Calculated properties

Pt2TlS3 in bilayer form | r²SCAN+rVV10 (remark: this method failed a lab check: normal stiffness) | normal stiffness: 66.7 GPa/nm
TiNbTe4 in bilayer form | r²SCAN+rVV10 | normal stiffness: 55.9 GPa/nm | shear stiffness: 24.4 GPa/nm | gap between the layers' outermost nuclei: 3.243 Å